Simulation summary

PBEsol+DMFT predicts that substitutional Cr on the Co site (Cr_{Co}) in HfCoF6 (Fm-3m) (1 out of 4) has a maximum PM-phase persistent d-shell moment of 3.888 μB and a maximum instantaneous local moment of a d shell of 3.922 μB.
r2SCAN meta-GGA predicts that In2CS (R-3m) has a lattice parameter a of 3.575 Å, a c-axis lattice parameter of 18.33 Å, a density of 6.720 g cm⁻³, a mean NN distance of 2.491 Å and a mean interatomic distance between indium and its 6 nearest neighbouring atoms of 2.579 Å.
PET-OMat-S+D3(BJ) (machine-learned potential) gives UNaKCsCl6 (F-43m) a highest phonon frequency at q = 0 for the cell used in the calculation of 289.9 cm⁻¹.
GGA-PBEsol gives Zr2Se (P63/mmc) a density of states within about 0.2 eV of the Fermi energy of 0.534 states/eV per atom.